Calculated properties

Calculations on the reaction [C4H9O3P]H* + Hf(NMe2)4 → [C4H9O3P]Hf(NMe2)3* + HNMe2 (Hf(NMe2)4 = tetrakis(dimethylamido)hafnium) at a full inhibitor layer of butylphosphonic acid (bound by BuPO3H2 → PC4H10O3* + H*; 2.8 per nm²) on OH-covered wurtzite CoO(0001) (5.7 bridging OH/nm²) as a model for the native oxide on Co (surface cell area 1.40 nm², p = 10 Pa) with transition-state theory on rev-vdW-DF2//r²SCAN+rVV10 (remark: not checked against measurements; a chelated product may be lower; a surface atom is drawn up, over an unknown barrier; an upper limit; this method nearly closes the oxide's gap; with estimated vibrations) yield a base-10 logarithm of the per-site net rate in s⁻¹ at 150 °C, assuming no competing reactions of 4.1, a base-10 logarithm of the per-site net rate in s⁻¹ at 250 °C, assuming no competing reactions of 4.1 and a base-10 logarithm of the per-site net rate in s⁻¹ at 350 °C, assuming no competing reactions of 4.0.
With r²SCAN+rVV10, we obtain for MoO2Cl2 adsorbed on a full inhibitor layer of butylphosphonic acid (bound by BuPO3H2 + OH* → PC4H10O3* + H2O; 1.4 per nm²), less one molecule per cell, on amorphous WO3 slab with a surface OH density of 4.1 per nm², modeling the native oxide on tungsten (1.46 nm² of surface per supercell) (remark: one patch of a glass that a learned potential made) a shortest distance from the molecule's O to the surface's H of 1.75 Å, a smallest separation between an O atom of the molecule and an H atom of an inhibitor of 1.74 Å, a shortest distance from the molecule's Mo to the surface's O of 2.21 Å, an elevation of the precursor's Mo above the highest non-hydrogen atom of the undisturbed layer of -0.7 Å and an adsorbate net charge from Bader analysis of -0.05 e.
Calculations on the reaction Hf(MeCp)2Me2 → Hf(MeCp)2Me* + Me* (Hf(MeCp)2Me2 = dimethylbis(methylcyclopentadienyl)hafnium) at a full inhibitor layer of aniline (bound by aniline → C6H6N* + ½ H2; 5.4 per nm²) on clean (111) facet of Cu (surface cell area 1.48 nm², p = 10 Pa) with transition-state theory on rev-vdW-DF2//r²SCAN+rVV10 (remark: not checked against measurements; a higher saddle may lie on the way; a surface atom is drawn up, over an unknown barrier; from a constrained structure, not a true saddle; the product can fall back, so it assumes a further step that takes 1 s; with estimated vibrations) yield a base-10 logarithm of the per-site net rate in s⁻¹ at 150 °C, assuming no competing reactions of -37.1, a base-10 logarithm of the per-site net rate in s⁻¹ at 250 °C, assuming no competing reactions of -32.7 and a base-10 logarithm of the per-site net rate in s⁻¹ at 350 °C, assuming no competing reactions of -29.7.
With r²SCAN+rVV10, we obtain for the reaction MoO2Cl2 → MoOCl2* + O* at a full inhibitor layer of pyridine (bound by pyridine → C5H4N* + ½ H2; 5.2 per nm²) on distorted bare cubic TaN(100) surface (1.54 nm² of surface per supercell) (remark: the ideal slab's distortion is peculiar to this cell; the reference layer relaxed to a lower form) a dTS(Mo–O), reacting atoms of 2.79 Å and a dTS(O–Ta), reacting atoms of 1.80 Å.
Calculations on MoCl5 adsorbed on a full inhibitor layer of butanethiol (bound by BuSH → C4H9S* + ½ H2; 7.0 per nm²) on clean (111) facet of Rh (0.99 nm² of surface per supercell) with optB88-vdW//r²SCAN+rVV10 (remark: not checked against measurements; its electronic state is in doubt; r2SCAN+rVV10's magnetism here may be an artefact; the adsorbed precursor is ionized, so this holds only at about one per cell) yield a molecular ΔE_ads (negative for binding) of -1.10 eV.
Calculations on the reaction Mo(CO)6 → Mo(CO)5* + CO on rutile SnO2(110) terminated by 4.7 terminal and 4.7 bridging OH groups per nm² (1.29 nm² of surface per supercell) with r²SCAN+rVV10 (remark: not checked against measurements; sensitive to the slab's thickness) yield a reaction energy with the products still adsorbed, referenced to the separated reactants of 0.49 eV and a ΔE, separated reactants → separated products of 0.46 eV.
Calculations on the reaction [C4H9S]* + Ru(acac)2(CO)2 → [C4H9S]Ru(acac)2(CO)* + CO (Ru(acac)2(CO)2 = bis(acetylacetonato)dicarbonylruthenium) at a full inhibitor layer of butanethiol (bound by BuSH → C4H9S* + ½ H2; 5.6 per nm²) on bare TiN(100) slab (surface cell area 1.78 nm², p = 10 Pa) with transition-state theory on optB88-vdW//r²SCAN+rVV10 (remark: not checked against measurements; from a constrained structure, not a true saddle; the reference layer relaxed to a lower form; with estimated vibrations) yield a log10 k_fwd (k_fwd in s⁻¹, adsorbed reactant) at 250 °C of -53.3.
Calculations on the reaction MoCp2H2 → MoH(C5H5)2* + H* (MoCp2H2 = bis(cyclopentadienyl)dihydridomolybdenum) at a full inhibitor layer of butanethiol (bound by BuSH → C4H9S* + ½ H2; 6.1 per nm²) on clean (110) facet of W (surface cell area 1.48 nm², p = 10 Pa) with transition-state theory on optB88-vdW//r²SCAN+rVV10 (remark: not checked against measurements; from a constrained structure, not a true saddle; other bonds change too; the inhibitors move aside, over an unknown barrier; with estimated vibrations) yield a log10 k_fwd (k_fwd in s⁻¹, adsorbed reactant) at 250 °C of -62.2.
With rev-vdW-DF2//r²SCAN+rVV10, we obtain for the reaction O-H* + HfCl4 → O-HfCl3* + HCl at a full inhibitor layer of octylphosphonic acid (bound by OctPO3H2 + OH* → PC8H17O3* + H* + H2O; 5.0 per nm²) on amorphous HfO2 with 6.7 OH per nm² (1.19 nm² cell) (remark: not checked against measurements; a surface atom is drawn up, over an unknown barrier; from a constrained structure, not a true saddle; one patch of a glass that a learned potential made; the reference layer relaxed to a lower form) a ΔETS (vs. separated reactants) of 5.35 eV, an activation energy Ea referenced to the adsorbed state of 5.67 eV and a shift of the transition-state energy by the inhibitor, inhibited less uninhibited surface, each at its best site of 6.66 eV.
Calculations on the reaction O-[C3H9Si]* + Si(OH)(OtBu)3 → O-Si(OtBu)3* + [C3H9Si]OH (Si(OH)(OtBu)3 = tris(tert-butoxy)(hydroxy)silane) at a full inhibitor layer of (dimethylamino)trimethylsilane (bound by SiMe3(NMe2) + H* → SiC3H9* + C2H7N; 2.8 per nm²) on amorphous SiO2 with 4.1 OH per nm² (1.45 nm² cell) with rev-vdW-DF2//r²SCAN+rVV10 (remark: not checked against measurements; from a constrained structure, not a true saddle; one patch of a glass that a learned potential made; the slab has a lower form) yield a ΔETS (vs. separated reactants) of 3.00 eV and an activation energy Ea referenced to the adsorbed state of 3.68 eV.
Calculations on the reaction SiH2Cl2 → SiH2Cl* + Cl* (with one of the surface's OH pulled off it and onto the Si, so that the unit has no bond to the surface) on a-Al2O3 (7.2 OH/nm²) (1.11 nm² of surface per supercell) with rev-vdW-DF2//r²SCAN+rVV10 (remark: not checked against measurements; a product has no bond to the surface, and might desorb; one patch of a glass that a learned potential made; other bonds change too; the slab has a lower form) yield a reaction energy with the products still adsorbed, referenced to the separated reactants of -0.71 eV.
With transition-state theory on optB88-vdW//r²SCAN+rVV10, we obtain for the reaction MoO2Cl2 → MoO2Cl* + Cl* at a full inhibitor layer of benzenethiol (bound by PhSH → C6H5S* + ½ H2; 2.0 per nm²) on clean (110) facet of Mo (surface cell area 1.54 nm², p = 10 Pa) (remark: not checked against measurements; the inhibitors move aside, over an unknown barrier; with estimated vibrations) a base-10 logarithm of the per-site net rate in s⁻¹ at 250 °C, assuming no competing reactions of 4.2, a base-10 logarithm of the per-site net rate in s⁻¹ at 400 °C, assuming no competing reactions of 4.1 and a base-10 logarithm of the per-site net rate in s⁻¹ at 550 °C, assuming no competing reactions of 2.4.